Computed values

Q: What does HSE06@PBE give for the wurtzite-derived ZnSiN2 (100) surface (film thickness 7.9 Å)?
A: The computed band gap is 3.44 eV.